First-principles data

* 2×1-reconstructed Si(001) with all other surface sites terminated by H, reaction SnCl2(g) → SnCl2* (addition to dangling bonds; the Sn atom bridges the two sites) at the two atoms of one dimer (bare Si and bare Si), 2.36 nm² supercell: RPBE//r2SCAN+rVV10 (remark: not checked against measurements; one of the step's bonds has already formed) adsorption energy before reaction (negative if bound) -0.31 eV
* amorphous SiO$_2$ with 4.1 OH/nm², reaction O-H* + SiCl4 → O-SiCl3* + HCl (first ligand exchange), 1.45 nm² surface cell: rev-vdW-DF2//r2SCAN+rVV10 (remark: not checked against measurements; one patch of a glass that a learned potential made) adsorption energy before reaction (negative if bound) -0.56 eV, reaction energy (from the separated reactants to the separated products) -0.26 eV, reaction energy (from the separated reactants to the separated products, at the best site found) -0.55 eV, reaction energy (from the separated reactants to the adsorbed products, before desorption) -0.57 eV, desorption energy of the gaseous product 0.31 eV